Simulation summary

According to r2SCAN, B6Nb5 (Cmmm, #65) has a bulk elastic modulus of 279 GPa.
According to r2SCAN, Ag7Au2 (P-31m) has a ΔE_f of -0.04 eV per atom.